DFT results

formula, space group, system, method, remark, E_surf [J/m²]
BaSn(BO3)2, R-3, (10-17) surface plane, r2SCAN meta-GGA, -, 0.85
KScSe4, P4/nbm, (001) surface plane, r2SCAN+rVV10, may be polar, 0.87
FeAl7Si8O28, P1, (110) surface, r2SCAN meta-GGA, -, 1.33
Hf2CoGe2, C2/m, "(10-1) surface plane, no spin", r2SCAN meta-GGA, -, 1.87
Sm2RhGe3, P63/mmc, (10-12) surface, r2SCAN meta-GGA, -, 1.30
LaAuGe, P63mc, (20-23) surface plane, r2SCAN meta-GGA, -, 1.10
HfZr4N, P63/mmc, (10-13) surface plane, r2SCAN meta-GGA, -, 1.90
RbFeF4, P4/mmm, (001) surface, r2SCAN+U, may be polar, 1.39
Ba4MgSi2N6, Fddd, (010) surface plane, r2SCAN+rVV10, -, 0.94
α-Ga2O3, -, (01-15) surface plane, r2SCAN+U, -, 1.56
Ba8Cu8O19, P1, (011) surface, r2SCAN meta-GGA, -, 0.82
SmPt3B, P4mm, (111) surface plane, r2SCAN meta-GGA, -, 1.41
quadruple perovskite CeCu3Mn4O12, -, (211) surface plane, r2SCAN meta-GGA, -, 1.44
Sc5Si4, P41212, (110) surface plane, r2SCAN meta-GGA, -, 1.43
Pt5Ge2, P4/mmm, (112) surface plane, r2SCAN meta-GGA, perhaps lowered by a distortion, 1.36
Sr2Sn, Pnma, (001) surface plane, r2SCAN meta-GGA, -, 0.57